The band of the umbrella of CH3 bonded to two Zn (mixed with the umbrella of CH3 bonded to Ga; one mode per cell) at the reacting site after the step AlMe2* → AlMe* + Me* (earlier: AlMe3 monomer dissociates at its bond to Me) on pristine amorphous InGaZnO4 (computational cell 1.2 nm² in area) was studied in r2SCAN+rVV10 (remark: not checked against measurements; one small patch, and a learned potential made the glass; the product may have lower forms), where its infrared intensity (per cell, field normal to the surface) equals 2.1 km/mol.
Within r2SCAN+rVV10, the band of the bend of OH bonded to two Al (the 2nd highest in wavenumber of 3 such; 3 modes per cell) at the reacting site after the step Ru(chd)(CO)3 → Ru(chd)(CO)2* + CO (chd = 1,3-cyclohexadiene) on hydroxylated (0001) surface of α-Al2O3 at a bridging OH coverage of 15.3 nm⁻² (computational cell 1.4 nm² in area) (remark: not checked against measurements; the product may have lower forms; less sure, as it couples to atoms that were held) is found to have an infrared intensity (per cell, field normal to the surface) of 42 km/mol.
The band of the C-H stretch of CH3 bonded to Ru and Si (the higher in wavenumber of 2 such; 2 modes per cell) at the reacting site before the step SiMe3* → SiMe2* + Me* (earlier: SiMe3(NMe2) dissociates at its bond to NMe2) on clean Ru(0001) (computational cell 1.0 nm² in area) was studied in PBEsol (remark: not checked against measurements), where its infrared intensity (per cell, field normal to the surface) equals 4.9 km/mol.
Within PBEsol, the band of the wag of BH2 bonded to two Ge (one mode per cell) at the reacting site after the step BH3(g) + H* → BH2* + H2(g) (at a surface Ge atom next to Ge) on (2×1) phase of H-covered Si(001) (computational cell 2.4 nm² in area) (remark: not checked against measurements; the product may have lower forms) is found to have an infrared intensity (per cell, field normal to the surface) of 2.4 km/mol.